Computed values

Q: What does r2SCAN give for TiNiPdAu in I-4m2?
A: The Im ε_inter at ħω = 0.5 eV is 2.1, the Im ε_inter at ħω = 0.75 eV is 8.3, the Im ε_inter at ħω = 1 eV is 19, the Im ε_inter at ħω = 1.25 eV is 32, the Im ε_inter at ħω = 1.5 eV is 31 and the Im ε_inter at ħω = 2 eV is 28.

Task: estimate the r²SCAN+rVV10 result for C18H22N4O6 in P-1.
Answer: electron occupation of the 2p subshell per carbon atom 2.7, C 2p-band center vs. VBM (occupied states) -4.80 eV, electron occupation of the 1s subshell per hydrogen atom 0.7, H 1s-band center vs. VBM (occupied states) -5.58 eV, electron occupation of the 2p subshell per oxygen atom 4.7 and O 2p-band center vs. VBM (occupied states) -3.11 eV

When ZrF4 (monoclinic, C2/c) is measured, the refractive index is 1.59 (at 589 nm, single value).
Task: estimate the r²SCAN+rVV10 shifted to the HSE06 gap result for ZrF4 in Ccce.
Answer: RI (long-wavelength limit) 1.61, ion-clamped dielectric constant 2.59, index of refraction at 589 nm 1.62, birefringence in the long-wavelength limit 0.091, birefringence value (Δn) at λ = 589 nm 0.094 and Abbe number V_d 76

Task: estimate the r2SCAN result for La2MgAu4Al3 in P-4m2.
Answer: optical absorption per unit volume of a small spherical particle in water between 400 and 700 nm 26 μm²/μm³ and optical absorption per unit volume of a small spherical particle in water between 700 and 1350 nm 5.5 μm²/μm³

Task: estimate the r²SCAN+rVV10 result for C18H16O5 in P-1.
Answer: electron mass 7° off the a-axis 14 m₀ and m_e* (6° from [01−1]) 34 m₀

Task: estimate the HSE06 result for LiBiGe2O6 in C2/c.
Answer: computed E_g 4.10 eV

Q: What does r²SCAN+SOC give for C9H14Br2N4 in P21/m?
A: The valence-band spin splitting Δ_v is 0.00 meV, the spin-splitting parameter α of the valence band is 0.00 eV Å, the conduction band spin-splitting energy is 0.00 meV and the linear spin-splitting coefficient of the conduction band is 0.00 eV Å.

Q: What does r2SCAN give for Ca2Au5Si2 in P4/mmm?
A: The Im ε_inter at ħω = 0.5 eV is 49, the Im ε_inter at ħω = 0.75 eV is 35, the Im ε_inter at ħω = 1 eV is 30, the Im ε_inter at ħω = 1.25 eV is 30, the Im ε_inter at ħω = 1.5 eV is 23 and the Im ε_inter at ħω = 2 eV is 17.

Q: What does r2SCAN give for Ba6Pd2Zn in P-31m?
A: The K_0 is 16 GPa.

Q: What does r²SCAN+rVV10 give for C12H15ClN4O3 in P-1?
A: The electron band mass is 12.00 m₀.

Q: What does r²SCAN+rVV10 give for Ag3VSe4 in P-43m?
A: The pressure coefficient of the band gap dE_g/dP is 40.3 meV/GPa, the computed band gap volume deformation potential is -0.96 eV, the computed logarithmic volume derivative of the minimum direct bandgap is -1.61 eV and the hydrostatic bulk modulus is 23.9 GPa.

Task: estimate the r2SCAN result for SrCdGe in Pnma.
Answer: CIE L* 79, CIELAB red-green coordinate a* -2, yellowness (b*) -4 and C* 4

Q: What does r²SCAN shifted to the HSE06 gap give for RbTlTiO3 in Cmcm?
A: The lowest photon energy with direct absorption coefficient α_dir ≥ 1 μm⁻¹ is 4.34 eV, the computed energy difference ΔE (absorption onset minus band gap) is 0.19 eV, the lowest photon energy with direct absorption coefficient α_dir ≥ 10 μm⁻¹ is 4.65 eV, the 589 nm absorption coefficient due to k-conserving transitions is 0.00 per μm and the photovoltaic efficiency limit of a 0.5 μm film from direct optical transitions is 0.0 %.

Q: What does HSE06 give for Rb2SnI2Cl2 in I4/mmm?
A: The computed lowest direct bandgap is 1.90 eV, the computed band gap with SOC is 1.72 eV and the computed direct gap E_g,dir with spin-orbit coupling included is 1.72 eV.

Task: estimate the r²SCAN+U result for Ca2InMoO6 in P21/c.
Answer: computed lowest direct bandgap 1.51 eV

Task: estimate the r2SCAN result for RhNb3Te6 in P6322.
Answer: mean imaginary dielectric constant ε₂ due to interband transitions at wavelengths of 800 to 2500 nm 19

Q: What does r2SCAN give for Ag3Zn2Ga3 in P-1?
A: The CIE L* is 89, the CIELAB red-green coordinate a* is 0.00, the yellowness (b*) is 2 and the C* is 2.

Task: estimate the r²SCAN+rVV10 result for Bi3TeCl7 in P3m1.
Answer: electron band mass 0.54 m₀

Task: estimate the r2SCAN result for AuSc4Se2S in P2/m.
Answer: mean Bader basin volume V_Bader of Au 31.8 Å3, mean Bader basin volume V_Bader of Sc 11.2 Å3, mean Bader basin volume V_Bader of Se 29.3 Å3 and mean Bader basin volume V_Bader of S 26.2 Å3

Q: What does r²SCAN+SOC give for MnSiF6 in R-3?
A: The MAE density is -0.14 MJ/m³ and the magnetocrystalline anisotropy energy is -0.085 meV per magnetic atom.

Q: What does r2SCAN give for La2RuPdC in P4/mmm?
A: The average Bader charge of La is 1.55 e, the average Bader charge of Ru is -0.43 e, the average Bader charge of Pd is -1.24 e and the average Bader charge of C is -1.43 e.

Q: What does r²SCAN+rVV10 give for Sr8P5 in C2/m?
A: The density of states at the Fermi level is 0.15 per eV per atom.

Task: estimate the r2SCAN result for BiInAl2S6 in C2/c.
Answer: ΔE_f -0.89 eV atom⁻¹

Q: What does r2SCAN give for Sr2ZnSbS5 in Cmc21?
A: The Sb quadrupolar coupling magnitude is 95.7 MHz and the highest-frequency Sb NQR line is 28.7 MHz.